Computed values

InSb$_{2}$O$_{4}$Br [No. 123] by r²SCAN → energy offset between the first and second valence bands 0.80 eV
SnIr$_{2}$Nb$_{2}$Ge [No. 6], 119Sn nuclear gamma resonance (NGR) spectrum by r²SCAN → mean isomer shift δ with respect to CaSnO$_{3}$ or SnO$_{2}$ 1.38 mm/s
Na2Gd2Ti3O10 [I4/mmm] by HSE → calculated direct gap E$_{g}$^dir 3.67 eV
RbCe2O4 [Cmcm] by r2SCAN+U → local magnetic moment on Ce 0.48 Bohr magnetons
Al$_{2}$Pd$_{4}$Mg$_{3}$ [No. 164] by r²SCAN → reflectivity at 450 nm 31 %, reflectivity at 550 nm 57 %, reflectivity at 633 nm 73 %, reflectivity at 650 nm 75 %
AuAgH$_{2}$F$_{8}$ [No. 12] by r2SCAN+rVV10 → conduction-band effective mass 2.40 m_e
MgSrGe [No. 129] by r²SCAN → calculated bandgap 0.00 eV
Ir$_{3}$Co$_{3}$Nb$_{2}$ [No. 38] by r²SCAN → modulus of the Co atomic spin moment with SO coupling 1.48 Bohr magnetons